DFT results

[r2SCAN+rVV10] Na2InNpCl8 (space group P-1, #2): site moments (Np) = 3.66 μB
[r2SCAN+rVV10] Na3USe4 (space group Cmmm, #65): distance to the next valence band of its spin = 0.00 eV